First-principles data

Within DFT (PBEsol), ZrPt (001) (Cmcm) (12.8-Å-thick slab) is found to have a work function of 4.10 eV. CoNiGeSi (001) (P21/m) (11.7-Å-thick slab) was studied in DFT (PBE) (remark: doubtful: it includes the strain energy of another functional's geometry), where its surface energy equals 1.66 J/m².